First-principles data

In diffusion along the Cu(111)/β-Si3N4(0001) coincidence interface, near-coincidence 9:1 cell, rotated through 0°, Si3N4 layer under -0.3% and -0.3% in-plane strain / r²SCAN (remark: this method missed its lab check; an idealized interface) / energy penalty for substitutional occupancy by In relative to its most stable state there: 0.00 eV / energy difference between the substitutional In–vacancy pair on Cu sites and the most stable state of In there: 0.22 eV / excess energy of interstitial or interstitialcy In over the most favorable In state there: 0.60 eV